We ran LDA on a (10-11)-oriented Co6ScGe6 surface (P6/mmm, No. 191) (d_slab = 3.8 Å) and found that its density of states within about 0.2 eV of the Fermi level is 0.824 states/eV per atom.

When a (11-20)-oriented Zn2KRbP2 surface (P-3m1, No. 164) (d_slab = 8.1 Å) is calculated with MACE-MPA-0+D3(BJ) (machine-learned potential), the surface energy is 0.70 J/m².

We ran PBEsol on Cu4PbCa3As4F4 (I4mm, No. 107) and found that its volume is 16.6 Å³ per atom.

When Mo2S2TeSe (Imm2) is calculated with r2SCAN, the density is 6.023 g/cm³, the mean distance to the nearest neighbour is 2.484 Å, the lattice constant a is 6.869 Å, the lattice constant b is 7.313 Å, the lattice constant c is 10.16 Å and the mean distance from Mo to its 6 nearest neighbours is 2.543 Å.

We ran r2SCAN on Al5Ni2Ti4 (P2/m, No. 10) and found that its density of states within about 0.4 eV of the Fermi level is 0.616 states/eV per atom, its shear modulus (Hill average) is 77.81 GPa, its Young's modulus (Hill average) is 193.5 GPa, its Poisson's ratio (Hill average) is 0.243, its longitudinal speed of sound in a polycrystal is 7.246 km/s and its transverse speed of sound in a polycrystal is 4.221 km/s.

We ran r2SCAN-L on substitutional Cr on the Si site (CrSi) in post-perovskite magnesium metasilicate (with 16.7% chromium) and found that its theoretical gap between filled and empty levels is 0.510 eV.

When ZnPtBa (P-6m2, No. 187) is calculated with HSE06, the density of states within about 0.2 eV of the Fermi level is 0.322 states/eV per atom and the mean Fermi velocity is 6.050 10⁵ m/s.

We ran LDA on substitutional Ga on the In site (GaIn) in L12 InAg3 (1 out of 8) (remark: doubtful) and found that its density of states within about 0.4 eV of the Fermi level is 0.334 states/eV per atom.

When a (110)-oriented InZnCaBa surface (F-43m, No. 216) (d_slab = 11.1 Å) is calculated with HSE06 (remark: doubtful), the density of states within about 0.2 eV of the Fermi level is 0.549 states/eV per atom.

When the (110) surface of MnAgAl2 (P4/mmm) (7.9 Å film) is calculated with r2SCAN, the net magnetic moment is 0.79 μB per atom.

We ran HSE06 on a free-standing 2D crystal of NbSe5 and found that its density of states within about 0.4 eV of the Fermi level is 0.235 states/eV per atom.

We ran r2SCAN on a (100)-oriented strontium dioxide surface (Cmcm, No. 63) (d_slab = 10.3 Å) and found that its electron affinity is 1.27 eV.